crystal  symmetry  case  functional  remark  ionisation energy by G0W0 at the most stable face [eV]  electron affinity by G0W0 [eV]
MgGa₂GeN₄  Pmn2₁  (110) surface plane  band alignment in G0W0 (on r2SCAN's bands)  about 0.6 eV more on a face of like energy  6.58  2.58